[r2SCAN ΔSCF] amorphous In-Ga-Zn oxide (In:Ga:Zn = 3:1:2), metal atom (of those within 4 Å) whose 1s level changes most at an O vacancy (charge +2) (remark: not checked against measurements; a learned potential made the glass; some sites aren't minima in HSE06; some sites include a lasting rearrangement of the glass): intersite spread in the chemical shift of the In 3d photoelectron binding energy (1σ, restricted to the 17 sites where that atom is In) = 0.22 eV
[r2SCAN ΔSCF] low-density a-InGaZnO4 model with ρ = 5.24 g·cm⁻³, metal with a share of the trapped electrons at an O vacancy holding one H (charge -1; with two electrons trapped on metals) (remark: not checked against measurements; a learned potential made the glass; some sites may ionize in a larger cell; some sites include a lasting rearrangement of the glass; most sites are probably less stable than at charge +1): intersite spread in the chemical shift of the In 3d photoelectron binding energy (1σ, restricted to the 28 sites where that atom is In) = 0.36 eV